Computed values

Crystal, Space group, System, Method, Result
orthorhombic YLuAt6, Amm2, -, r2SCAN+D3(BJ), enthalpy of formation -1.55 eV atom⁻¹
lithium niobite (LiNbO2), -, -, rSCAN, calculated band-gap energy 1.82 eV
tetragonal CuGa3P2Se2, P-4m2, -, LDA, electron effective mass 0.06 m₀
tetragonal Ag5Al, P4/mmm, -0.75% [100] uniaxial strain, EAM (force field), strain energy 0.273 meV/atom; uniaxial stress (tension positive) -0.697 GPa
Be2CdSe3, Cc, -, PBEsol, polycrystalline transverse sound velocity 2.604 km s⁻¹; Debye temperature ΘD from the average sound velocity 318.4 K
Cs3RbAu2P2, Pm, -, vdW-DF-cx, electron effective mass 0.42 m₀
hexagonal AlB2, P6/mmm, "+2.4% [11-20] uniaxial strain, lateral dimensions fixed", SG4, calculated band-gap energy 0.00 eV
rhombohedral La4Sc, R-3m, -, rMS-RPBEl, calculated band-gap energy 0.00 eV